Calculated properties

HSE06 gives the (001) surface of VOF [Pnma] (10.3 Å film) a net magnetic moment μ of 0.67 μB/atom. HSE06 gives Cu₂Mn₂Rb₂S₃Te [C2] (remark: not the ground state) a net magnetic moment μ of 1.00 μB/atom. r²SCAN gives Co3Ni5 [P2/m] a net magnetic moment μ of 1.12 μB/atom. vdW-DF-cx gives a nanosheet of rhombohedral chromium trichloride [R3̄] (2 monolayers) a net magnetic moment μ of 0.75 μB/atom. r²SCAN gives a (100)-oriented slab of VW (~8 Å thick) (remark: doubtful) a net magnetic moment μ of 0.45 μB/atom. GGA-PBEsol predicts that a (100) slab of MnAl (manganese aluminum) [Pmma] (d_slab = 21.3 Å) has a net magnetic moment μ of 1.15 μB/atom. HSE06 predicts that Ag₂BaS₃SeV [P1] has a net magnetic moment μ of 0.12 μB/atom. HSE06 gives the (100) surface of CrAsTe [Pca21] (9.4 Å film) a net magnetic moment μ of 1.00 μB/atom. r2SCAN+D3(BJ) gives a nanosheet of CdI₄V [C2/m] (2 monolayers) a net magnetic moment μ of 0.50 μB/atom. r²SCAN predicts that a (112̄0)-oriented slab of GeRhTi (thickness ≈ 9 Å, indices referred to the ordered cell, Co substituted for the outermost Rh) has a net magnetic moment μ of 0.25 μB/atom. r²SCAN predicts that Sr2MnO3Cl [P4/nmm] has a net magnetic moment μ of 0.57 μB/atom. HSE06 predicts that a (001) film of Ni2PtF8 (about 8 Å thick (on the ordered crystal's own axes), with Cl for the outermost F) has a net magnetic moment μ of 0.36 μB/atom. GGA-PBEsol predicts that CoCu₄Ni [P3m1] has a net magnetic moment μ of 0.35 μB/atom. r²SCAN predicts that a (100)-oriented slab of Ga₅Mn₂ (approximately 9 Å thick, with Sn on the outermost Ga sites) has a net magnetic moment μ of 0.91 μB/atom. HISS gives a Cu3Au-type InNi₃(311) slab (d_slab = 4.4 Å) a net magnetic moment μ of 0.67 μB/atom. BLYP+SOC predicts that a PtSnU(101̄0) slab [P6̄2m] (d_slab = 6.3 Å) has a net magnetic moment μ of 0.75 μB/atom.